Computed values

DFT-LDA gives MgCu2SiS4 (I-42m) a harmonic average of the effective mass of holes over crystal directions of 0.591 m_e, an isotropic shear modulus μ (Hill approximation) of 29.74 GPa, a Young's modulus E in the Hill approximation of 80.50 GPa, an elastic stiffness coefficient c11 of 121.7 GPa and an elastic stiffness coefficient c12 of 84.90 GPa.
DFT-LDA gives hcp Ar (P63/mmc) (at 2 GPa) a harmonic average of the effective mass of holes over crystal directions of 1.605 m_e.